scalar-relativistic r2SCAN run on free pair of neutral beryllium and neon atoms, sign convention: + for a positive Ne end, state: lowest found finished: dipole moment (0.25 Å apart) = -1.13 D, dipole moment (0.3 Å apart) = -1.30 D, dipole moment (0.35 Å apart) = -1.30 D, dipole moment (0.4 Å apart) = -2.12 D, dipole moment (0.45 Å apart) = 3.56 D, dipole moment (0.5 Å apart) = 3.82 D
PBE0-D3(BJ) run on gaseous cyclo[C(CH2CH3)(SiI3)CHCHCHCH] finished: dipole moment = 2.11 D, HOMO energy = -6.77 eV, calculated HOMO-LUMO gap = 4.76 eV, zero-point energy = 377.2 kJ/mol, standard entropy at 298 K = 512 J/(mol K)
PBE0-D3(BJ) run on gaseous BMe2F finished: dipole moment = 1.40 D, HOMO energy = -8.70 eV, calculated HOMO-LUMO gap = 8.48 eV, zero-point energy = 208.5 kJ/mol, standard entropy at 298 K = 305 J/(mol K), harmonic wavenumber of the strongest infrared band = 1349 cm-1
ωB97M-V without VV10//ωB97X-D3(BJ) run on gaseous SiCl2(SMe2), name: dichloro(dimethyl sulfide)silicon finished: dipole moment = 5.14 D
PBE0-D3(BJ) run on gaseous InH3(SMe2) finished: dipole moment = 4.12 D, HOMO energy = -7.43 eV, calculated HOMO-LUMO gap = 6.97 eV, zero-point energy = 249.4 kJ/mol, standard entropy at 298 K = 384 J/(mol K), harmonic wavenumber of the strongest infrared band = 1780 cm-1
scalar-relativistic r2SCAN run on free pair of neutral rhodium and indium atoms, sign convention: + for a positive In end, state: lowest found finished: dipole moment (0.35 Å apart) = -0.58 D, dipole moment (0.4 Å apart) = -1.96 D, dipole moment (0.45 Å apart) = -2.04 D, dipole moment (0.5 Å apart) = -2.59 D, dipole moment (0.6 Å apart) = 1.56 D, dipole moment (0.7 Å apart) = 0.94 D
ωB97M-V without VV10//ωB97X-D3(BJ) run on gaseous Si(nPr)(OMe)3, name: trimethoxy(propyl)silane finished: dipole moment = 1.01 D
scalar-relativistic r2SCAN run on free pair of neutral lithium and scandium atoms, sign convention: + for a positive Sc end, state: lowest found finished: dipole moment (0.3 Å apart) = 0.48 D, dipole moment (0.35 Å apart) = 0.47 D, dipole moment (0.4 Å apart) = 0.49 D, dipole moment (0.45 Å apart) = 0.50 D, dipole moment (0.5 Å apart) = 0.49 D, dipole moment (0.6 Å apart) = 3.09 D
scalar-relativistic r2SCAN run on free pair of neutral zinc and rhodium atoms, sign convention: + for a positive Rh end, state: lowest found finished: dipole moment (1.3 Å apart) = 1.79 D, dipole moment (1.4 Å apart) = 1.72 D, dipole moment (1.5 Å apart) = 1.46 D, dipole moment (1.6 Å apart) = 1.21 D, dipole moment (1.8 Å apart) = 0.90 D, dipole moment (2 Å apart) = 0.82 D
rev-vdW-DF2 run on gaseous Ga2(tBu)2(NEtMe)2Cl2, from the crystal with space group P-421c, 4 formula units per primitive cell, hypothetical packing copied from the Al analogue finished: dipole moment = 5.12 D, mean Ga-Cl bond length = 2.209 Å, mean Ga-C bond length = 2.011 Å, mean Ga-N bond length = 2.041 Å
PBE0-D3(BJ) run on gaseous Cu(hfac)(vtms), hfac: hexafluoroacetylacetonato, vtms: vinyltrimethylsilane finished: dipole moment = 3.47 D, HOMO energy = -7.38 eV, calculated HOMO-LUMO gap = 4.94 eV, zero-point energy = 584.6 kJ/mol, standard entropy at 298 K = 683 J/(mol K), harmonic wavenumber of the strongest infrared band = 1236 cm-1
ωB97X-D3(BJ) run on gaseous MoO(SiH2ClO)ClF2 finished: dipole moment = 3.17 D
scalar-relativistic r2SCAN run on free pair of neutral titanium and cadmium atoms, sign convention: + for a positive Cd end, state: lowest found finished: dipole moment (2.2 Å apart) = -0.74 D, dipole moment (2.4 Å apart) = -0.70 D, dipole moment (2.6 Å apart) = -0.72 D
ωB97X-V run on gaseous Ni(tmeda)(HCOO)Cl, tmeda: tetramethylethylenediamine finished: dipole moment = 7.70 D
ωB97M-V without VV10//ωB97X-D3(BJ) run on gaseous HfCp(OH), name: (cyclopentadienyl)(hydroxo)hafnium (remark: spin-contaminated) finished: dipole moment = 0.41 D
ωB97X-D3(BJ) run on gaseous Rh(CH3)(cod), cod: 1,5-cyclooctadiene finished: dipole moment = 1.80 D